According to DFT (LDA), the (101) surface plane of AlNiHf<sub>4</sub> (space group P4/mcc, No. 124) (film thickness 6.1 Å) has a work function of 3.6 eV.